Calculated properties

gas-phase dissociative ionization e⁻ + Ni(OH)(iPr-amd) → Ni(iPr-amd)⁺ + OH + 2 e⁻, iPr-amd: N,N'-diisopropylacetamidinato / PBE0-D3(BJ)//ωB97X-D3(BJ) (remark: not checked against measurements) / thermochemical threshold energy at 0 K 9.97 eV
gas-phase electron–WCl5(OH) collision process yielding the WCl4(OH)⁺ fragment ion, a neutral Cl atom and 2 free electrons / CCSD(T)//ωB97X-D3(BJ) (remark: not checked against measurements; some of this molecule's thresholds have a large triples correction) / thermochemical threshold energy at 0 K 10.44 eV